Calculated properties

According to HSE06 hybrid DFT, Zn on the Al site neighboring Zn on the Al site in corundum (Al₂O₃) (charge 0, spin 1, about Ci symmetry, nucleus: Zn with 6 O at 1.91 to 2.16 Å, part of the defect, 1.98 Å from the atom with the most spin, mean of 2 alike) (remark: HSE06, which gave the structure, may spread the hole too far; the isotropic part lacks core polarization) has an a_iso(⁶⁷Zn) of -27.6 MHz and an axial hyperfine parameter b(⁶⁷Zn) (where A∥ = a + 2b) of 2.28 MHz.
According to r2SCAN meta-GGA, Zr on La's site next to interstitial H in hexagonal La2O3 [P-3m1] (charge +2, on the O site with 4 La at 2.37 to 2.45 Å) (remark: such values missed their lab check) has an initial-state O 1s BE shift vs. pristine bulk (one atom, 0.5 Å from defect center) of 0.85 eV, an initial-state O 1s BE shift vs. pristine bulk (one atom, 2.4 Å from defect center) of 1.49 eV, an initial-state O 1s BE shift vs. pristine bulk (one atom, 2.7 Å from defect center) of 0.59 eV, an initial-state O 1s BE shift vs. pristine bulk (one atom, 2.8 Å from defect center) of 0.59 eV, an initial-state O 1s BE shift vs. pristine bulk (one atom, 3.1 Å from defect center) of -0.01 eV and an initial-state O 1s core-level binding-energy shift relative to the perfect crystal, averaged over 2 atoms 3.3 Å from the defect center of 0.56 eV.
According to non-spin-polarized r2SCAN+rVV10//rev-vdW-DF2, Al(CH₂CHCH₂)Cl₂* → Al(CH₂CHCH₂)Cl* + Cl* on the (100) surface of NiAl (remark: the same calculation in rev-vdW-DF2 missed its lab check; these minima needn't be the lowest) has a forward activation energy from the local minimum immediately preceding the transition state of 0.035 eV and a reverse activation barrier from the local minimum immediately after the transition state of 0.061 eV.
At the HSE06 ΔSCF on r2SCAN geometries level, a B monovacancy neighboring Mg on the B site in h-BN (at the measured lattice, charge -2, atom: N with 1 B at 1.46 Å, 1 N at 1.52 Å and 1 Mg at 1.95 Å, 1.0 Å from the defect) (remark: such values missed their lab check) shows a N 1s core-level binding energy shift from the defect-free crystal of -2.03 eV.
According to RPBE//rev-vdW-DF2, the reaction Ti(C6H6)* → Ti* + C6H6* on Si/Ti-terminated C54-TiSi2(131) (axes a < b < c) (remark: a much lower path may exist; only an estimate, as no saddle converged) has an Ea from the adsorbed reactant of 1.44 eV.
At the transition-state theory on RPBE//r2SCAN+rVV10 level, the etch step F2(g) → F (on a further Ge) + F (on a further Si), with the surface's Ge-Si parted (the first reaction of F2 near the Si-Ge back bond of (*Ge)SiF3; once the site has reacted with 2 F2) on Si₀.₅Ge₀.₅(100)-(2×1) with one F per dimer atom (near the site: one Ge atom starts bonded to Si at 2.36, Ge at 2.43, Ge at 2.44, Ge at 2.45 Å, 1.22 nm² cell) (remark: r2SCAN+rVV10 missed its lab check on barriers; another bond may react more easily; one random arrangement of the alloy; the saddle may be that of another motion) shows a base-10 logarithm of the forward rate per unoccupied site in s⁻¹, from the gas at 1 Torr, 25 °C of -2.6, a base-10 logarithm of the forward rate per unoccupied site in s⁻¹, from the gas at 1 Torr, 250 °C of 0.0 and a base-10 logarithm of the forward rate per unoccupied site in s⁻¹, from the gas at 1 Torr, 600 °C of 1.5.
According to r2SCAN+rVV10, perovskite BaTiO₃ with 2 K for Ba and 2 Nb for Ti per 8 formula units (one quasi-random cell, stress-free) (remark: not checked against measurements) has an energy with respect to 0.75 BaTiO₃ + 0.25 KNbO₃ in their perovskite phases of 40.9 meV per formula unit.
At the DFT-LDA level, yttrium-doped wurtzite ZnO (12.5% of the cation sites) with 6.25% compensating cation vacancies (stress-free, one quasi-random Zn39Y6O48 cell, lowest unconstrained path found for polarization reversal in 48 formula units) (remark: not checked against measurements) shows a polarization switching barrier of 62.2 meV per formula unit.
At the r2SCAN ΔSCF level, a Ca monovacancy neighboring La on the Ca site in fluorite CaF₂ (charge -1, atom: F with 3 Ca at 2.24 to 2.25 Å, 2.6 Å from the defect) (remark: such values missed their lab check, which had only other elements) shows a F 1s core-level binding energy shift from the defect-free crystal of -1.21 eV, an initial-state contribution to the F 1s core-level shift relative to the perfect crystal of -1.25 eV and a final-state contribution to the F 1s core-level shift relative to the perfect crystal of 0.04 eV.
At the HSE06 on r2SCAN geometries level, an O atom (bonded to 3 In and 1 Zn at 1.97 to 2.27 Å) in amorphous indium zinc oxide with an atomic In:Zn ratio of 2:1 (defect-free, quenched sample 4) (remark: such values missed their lab check; a learned potential made the glass) shows a ¹⁷O quadrupole coupling constant (C_Q) of -2.24 MHz.
At the r2SCAN+rVV10 level, the reaction Ge-O + NH3 → Ge-NH2 + H-O of one molecule with one Ge-O bond in amorphous GeO2 (at one 1.77 Å bond picked as typical, with the attacked Ge bonded to 4 O, and the leaving O to 2 Ge at an angle of 113° to the bond, in the product) (remark: a learned potential made the glass; other bonds change too; the attacked bond doesn't fully break) shows a partial charge of the attacked germanium from Bader analysis of 2.48 e, a net Bader charge on the departing O of -1.29 e, a Bader charge q of the N from the incoming molecule of -1.36 e and a transferred-H Bader charge of 0.67 e.
At the HSE06 on r2SCAN geometries level, an O atom (bonded to 1 In and 2 Ga; to 1 In, 1 Ga and 1 Zn without the defect; 3.33 Å from the defect) at an O vacancy (charge +2; the missing O was bonded to 1 In, 2 Ga and 1 Zn; nearest metals In at 2.0 Å, Ga at 2.3 Å, Zn at 2.4 Å, Ga at 2.4 Å and In at 2.7 Å) in amorphous In-Ga-Zn oxide (In:Ga:Zn = 1:3:2) (remark: such values missed their lab check; a learned potential made the glass; includes a lasting rearrangement of the glass) shows a ¹⁷O quadrupole coupling constant (C_Q) of 4.27 MHz.
At the r2SCAN+rVV10 level, Ru(EtCp)2 adsorbed on a free monolayer of WS2 (coverage 0.72 per nm², intact) (remark: not checked against measurements) shows a binding energy to the surface (negative if bound) of -0.67 eV.
According to harmonic transition-state theory on RPBE//rev-vdW-DF2, the reaction RuCp2* → Ru(Cp)* + (Cp)* on Ru(10-15) precovered with 8.9 O per nm² (1.69 nm² cell) (remark: the layer has a lower arrangement that the search missed; the layer rearranges into a higher form than its reference, and a lower one may exist; the search may have missed a lower arrangement of the layer; may be too fast, as any rise to the separated fragments isn't counted) has a log10 of the reactive sticking coefficient at 300 °C, neglecting site blocking by the layer of -17.1.
At the r2SCAN+rVV10 level, one Sn atom on a free-standing trigonal-prismatic (1H) MoTe₂ monolayer missing one Te atom from its upper face (where it lands from above, in a periodic sheet of 62 atoms) shows an energy of the highest occupied state referenced to the atom-side vacuum level of -5.08 eV and a bottom empty electronic level, measured from the vacuum level on the side where the atom sits of -4.51 eV.
According to r2SCAN meta-GGA, an O atom (of a hydroxyl; neighbours Zn at 2.08 Å (which has 4 O), In at 2.17 Å (6 O), Zn at 2.21 Å (6 O); H at 0.972 Å; 0.97 Å from the defect) at interstitial H (charge +1; as a hydroxyl; nearest metals Zn at 2.5 Å, In at 2.6 Å, Zn at 2.7 Å, Ga at 2.9 Å and Zn at 2.9 Å) in amorphous In-Ga-Zn-O (In:Ga:Zn = 2:1:1) (remark: not checked against measurements; a learned potential made the glass; includes a lasting rearrangement of the glass; without the cell's charged background, about 0.2 eV higher per unit of positive charge; with the core hole its sign may differ) has an O 1s binding energy shift without final-state effects, relative to the O average in the defect-free film of 1.12 eV and a defect-induced initial-state shift in the O 1s binding energy of the same atom of 0.93 eV.